{"formula": "Au/AlP(1 ML)/GaP(110)", "xc": "PBEsol line-up and work functions (HSE06 valence edge cancels)", "Schottky barrier pinning factor (S)": 0.14}
{"formula": "Ti on 3-plane AlP on GaP(110)", "xc": "PBEsol line-up and work functions (HSE06 valence edge cancels)", "Schottky barrier pinning factor (S)": 0.13}
{"formula": "Rh/ZnSe(2 ML)/GaP(110)", "xc": "PBEsol line-up and work functions (HSE06 valence edge cancels)", "Schottky barrier pinning factor (S)": 0.13}
{"formula": "Al/Si(110)", "xc": "PBEsol line-up and work functions (HSE06 valence edge cancels)", "Schottky barrier pinning factor (S)": 0.10}
{"formula": "Ag/AlAs(3 ML)/Ge(110)", "xc": "PBEsol line-up and work functions (HSE06 valence edge cancels)", "Schottky barrier pinning factor (S)": 0.082}
{"formula": "GaP(110) surface with an overlayer of rhodium", "xc": "PBEsol line-up and work functions (HSE06 valence edge cancels)", "Schottky barrier pinning factor (S)": 0.088}